Task: estimate the DFT-r2SCAN result for a neutral Ca monovacancy in rhombohedral LiCa3OsO6 in R-3c (Ca-rich growth conditions) (remark: ends as Li on Ca's site beside a vacancy of Li).
Answer: formation energy E_f 6.56 eV

Q: What does r²SCAN+rVV10 give for HgZn2Br6 in C2/c?
A: The principal component of the electric field gradient at the mercury site is 17.5 ×10²¹ V/m², the electric field gradient asymmetry η at the mercury nucleus is 0.92, the modulus of the mercury nuclear quadrupole coupling e²Qq/h is 163 MHz and the frequency of the uppermost Hg NQR line is 92.4 MHz.